Calculated properties

LDA run on Hf2TaTiN4 (Cmmm) (remark: doubtful: it includes the strain energy of another functional's geometry) finished: E_f = -2.21 eV/atom
PBE run on ordered In₀.₅Al₀.₅P₀.₅As₀.₅ (#160) finished: E_f = -0.36 eV/atom
SevenNet-l3i5 (machine-learned potential) run on CoRu (#65) (remark: doubtful: it relaxed to a cell whose proportions differ from the given one's by over 8%) finished: E_f = 0.22 eV/atom
PET-OMat-S (machine-learned potential) run on ordered Ge₀.₇₅Si₀.₂₅ (#12) finished: E_f = 0.01 eV/atom
r2SCAN run on Cs4CrPtF12 (R-3m) (remark: doubtful: it includes the strain energy of another functional's geometry) finished: E_f = -2.71 eV/atom
PBE run on Sn₆Mn₆Sc (#191) finished: E_f = -0.11 eV/atom
r2SCAN run on B₂PN (#115) finished: E_f = -0.33 eV/atom
LDA run on Ba2AgAuP2 (P-6m2) finished: E_f = -0.88 eV/atom
r2SCAN+rVV10 run on GePbO₂ (#99) (remark: doubtful: it includes the strain energy of another functional's geometry) finished: E_f = -1.26 eV/atom
r2SCAN run on PbSn₂Si₅ (#8) finished: E_f = 0.23 eV/atom
PBEsol run on Li₃TlH₈N₄ (#82) finished: E_f = -0.43 eV/atom
PBE run on ZnIn6SiN8 (Pm) (remark: doubtful: it includes the strain energy of another functional's geometry) finished: E_f = 0.02 eV/atom
PBE run on SbSe (#194) (remark: doubtful: it includes the strain energy of another functional's geometry) finished: E_f = 0.03 eV/atom
r2SCAN run on BiSbSe₃ (#71) finished: E_f = -0.06 eV/atom
r2SCAN run on VCdO₃ (#63) finished: E_f = -2.12 eV/atom
PBEsol run on fluorite-type IrO₂ finished: E_f = -0.51 eV/atom; vs measured: IrO2 (P42/mnm): formation enthalpy = -0.86 eV/atom